Calculated properties

Q: What does DFT-r2SCAN give for P on Si's site near the interface of SiO2 on Si(001) (model 3) (1.5 Å into the amorphous SiO2 from interface 2, at a site bonded to 4 O, Fermi level at the VBM of Si, against black P and Si) (remark: one site in one model; includes a wider rearrangement of the stack; not converged with the cell's size; not checked against measurements)?
A: The formation energy of the -1 charge state is 5.54 eV.

Task: estimate the harmonic transition-state theory on rev-vdW-DF2 result for the loss of one O atom from adsorbed HCHO to the Mo(110) surface, leaving CH2* and O*, at a PF3 precoverage of 3.6 per nm² (A = 1.12 nm²) (remark: this method missed its lab check on clean surfaces' barriers).
Answer: log10 of the forward rate coefficient in s⁻¹ at 200 °C 8.9, log10 of the forward rate coefficient in s⁻¹ at 300 °C 9.7, log10 of the forward rate coefficient in s⁻¹ at 400 °C 10.3 and log₁₀(k_−1/s⁻¹), reverse step, per site with θ = 1 for each reacting adsorbate, T = 300 °C -5.2

Task: estimate the B2GP-PLYP-D3(BJ)//ωB97X-D3(BJ) result for the gas-phase dissociative ionization e⁻ + P(NEt2)2(OH) → P(NEt2)(OH) + NEt2⁺ (rearranged) + 2 e⁻ (remark: not checked against measurements).
Answer: thermodynamic threshold energy at 0 K 8.06 eV

Task: estimate the HSE06 on r²SCAN geometries result for a Zn atom (with a share of the trapped electrons; neighbours O at 2.01, 2.08 and 2.15 Å; nearest metal In at 2.61 Å; 5.16 Å from the defect) at interstitial H (charge -1; as a hydroxyl; nearest metals Zn at 2.3 Å, Zn at 2.5 Å, Zn at 2.5 Å, Zn at 2.5 Å and In at 2.8 Å) in amorphous In-Zn oxide (In:Zn = 1:5) (remark: such values missed their lab check; a learned potential made the glass; it may ionize in a larger cell; metals trap two of the electrons, and in HSE06 such forms are almost never as stable as charge +1; includes a lasting rearrangement of the glass).
Answer: nuclear quadrupole coupling constant C_Q of ⁶⁷Zn -15.8 MHz and asymmetry ηQ of the quadrupole coupling tensor 0.15

Q: What does PBEsol on r²SCAN+rVV10 geometries give for rutile-type TiO2 with 1 W on the Ti sublattice and 2 N on the O sublattice per 16-formula-unit cell (lowest-energy configuration found, zero stress, Fmm2, ideal rutile axes a ≤ b) (remark: not checked against measurements)?
A: The mean Born effective charge Z*aa of O is -3.16 e, the ⟨Z*bb⟩ of O is -3.16 e, the mean oxygen Born dynamical charge along c is -3.79 e, the mean Born effective charge Z*aa of N is -3.28 e, the ⟨Z*bb⟩ of N is -3.28 e and the mean nitrogen Born dynamical charge along c is -3.48 e.

Task: estimate the RPBE//r²SCAN+rVV10 result for the etch step (*Si)2(*SiCl)CCl + HCl(g) → (*Si)2CHCl + *SiCl2 (HCl breaking the C-Si dimer bond; C in place of the reacting Si atom) on Si(100)-2×1 with the dangling bond of every dimer atom saturated by one Cl (in-plane cell area of 1.18 nm²) (remark: not checked against measurements).
Answer: E_ads of the reactant (negative if bound) 0.05 eV and reaction energy from separated reactants to product -0.40 eV

Q: What does DFT-PBEsol give for NbC (space group #225) (under [100] uniaxial tensile stress) (remark: past the first instability in r2SCAN)?
A: The true stress at 22.5% elongation is 40.9 GPa.

Task: estimate the DFT-r2SCAN result for an O atom (bonded to 1 In and 2 Ga; 2.74 Å from the defect) at interstitial H (charge -1; as a hydroxyl; nearest metals In at 2.5 Å, Ga at 2.6 Å, In at 2.6 Å, In at 2.7 Å and In at 3.3 Å) in indium gallium oxide (amorphous, 2 In per 1 Ga) (remark: such values missed their lab check; a learned potential made the glass; metals trap two of the electrons, and in HSE06 such forms are almost never as stable as charge +1).
Answer: ¹⁷O quadrupole coupling constant (C_Q) 5.67 MHz and asymmetry ηQ of the quadrupole coupling tensor 0.64

Task: estimate the PW6B95-D3(BJ)//ωB97X-D3(BJ) result for the product adduct in the gas-phase ligand-exchange reaction of HfI4 with Zn(C2H5)2 to give Hf(C2H5)I3 and Zn(C2H5)I (total electron spin 0) (remark: not checked against measurements).
Answer: ΔH(298 K) relative to separated reactants -67.2 kJ mol⁻¹

Q: What does DFT-r2SCAN give for substitutional Ru on the Zn site in ZnO (spin magnetic moments of 4 and 5 μB in charge states +2 and +1, respectively, metastable in charge state +2) (remark: this method missed its lab check)?
A: The (+2/+1) thermodynamic transition level above the valence band edge is 0.36 eV and the (+2/+1) thermodynamic transition level below the conduction band edge is 0.90 eV.

Q: What does r²SCAN on r²SCAN+rVV10 geometries give for a C atom (bonded to 2 H, C and Si) of intact adsorbed (3-aminopropyl)triethoxysilane on amorphous SiO2 with 4.1 F atoms/nm² (θ = 0.69 nm⁻²) (remark: one small patch, and a learned potential made the glass; the surface is metastable, as it has a lower form)?
A: The Q_Bader of C (ground state) is -0.73 e, the atoms-in-molecules (AIM) charge on C with the core vacancy present and its charge counted is -1.41 e and the adsorbate Bader electron gain in the core-hole state (overstates charge transfer) is 0.08.

Q: What does DFT-r2SCAN give for interstitial H at the perfect screw dislocation in ZnTe (space group #216) (Burgers vector 1/2⟨110⟩, line along ⟨110⟩, lowest-energy core found, one defect per 17.3 Å of dislocation line)?
A: The dNN(H), bulk, q = +1 is 1.69 Å and the Löwdin charge of H in the bulk, charge state +1 is -0.10 e.

Task: estimate the DFT (LDA) result for antipolar orthorhombic (Pbca) ZrO2 with N on 1.56% of the anion sites and F on 1.56% of the anion sites (σ = 0, Zr32O62NF supercell) (remark: not checked against measurements).
Answer: shortest lattice parameter of the pseudocubic cell 4.992 Å, middle pseudocubic lattice parameter 5.040 Å and longest pseudocubic lattice parameter 5.210 Å

Task: estimate the DFT-HSE06 result for a Cl–Nb defect pair (Cl(O)–Nb(Zr)) in m-ZrO2 (charge +1, spin 1/2, on the O site with 3 Zr at a mean 2.09 Å, about C1 symmetry, nucleus: Zr with 7 O at 2.04 to 2.26 Å, 3.35 Å from the atom with the most spin) (remark: not checked against measurements).
Answer: ⁹¹Zr quadrupole coupling constant CQ -28.1 MHz and asymmetry of the EFG tensor 0.18

Task: estimate the HSE06 ΔSCF on r²SCAN+rVV10 geometries result for a surface Hf atom (bonded to 6 O, and to O of the adsorbate; 1.9 Å below the adsorbate-free surface's top heavy atom) beside reacted hexafluoroacetylacetone (enol) (split into C5HF6O2 (on Hf) and H (on O)) on (-111) face of monoclinic-phase HfO2 hydroxylated to 2.3 terminal and 2.3 bridging OH nm⁻² with 2.3 coadsorbed H2O nm⁻² (θ = 0.76 nm⁻²) (remark: its lab check passed, but had no case like this; other products may be lower; less sure for a transition metal in a compound).
Answer: binding energy offset of the hafnium 4f7/2 photoemission peak from the substrate's own peak 0.53 eV

Q: What does r²SCAN-D4/SMD//B3LYP-D4 give for Si–N bond cleavage in the silicon nitride cluster model Si(NHSiH3)2(OH)-NHSiH3 by F⁻ with NH4⁺ in aqueous solution (associative mechanism, 3 additional explicit waters, preformed etchant complex at 1 mol/L) (remark: this method missed its lab check; ωB97M-V's Si-N barriers are far below those from measured etch rates)?
A: The activation free energy at 25 °C (largest rise from the reactants or any earlier minimum) is 42.6 kJ mol⁻¹ and the lg(k/s⁻¹) per bond from Eyring theory at 25 °C and c(preassociated etchant) = 1 mol/L is 5.3.